First-principles data

Within r2SCAN, V2GeO6 (C2/m) (ferromagnetic order) is found to have a heat of formation of -2.33 eV atom⁻¹.